Simulation summary

According to r²SCAN, an O atom (bonded to 1 In, 1 Ga and 2 Zn; 2.99 Å from the defect) at an O vacancy (charge +2; the missing O was bonded to 2 In and 2 Zn; nearest metals Zn at 1.6 Å, Zn at 1.9 Å, In at 2.5 Å, In at 2.6 Å and Ga at 3.0 Å) in amorphous InGaZnO4 (cooled at 270 K/ps) (remark: not checked against measurements; a learned potential made the glass; includes a lasting rearrangement of the glass; without the cell's charged background, about 0.2 eV higher per unit of positive charge; with the core hole its sign may differ) has an O 1s BE shift (initial state only) vs. mean O BE of the defect-free film of 0.25 eV and an initial-state ΔBE(O 1s) vs. the same atom without the defect of 0.09 eV.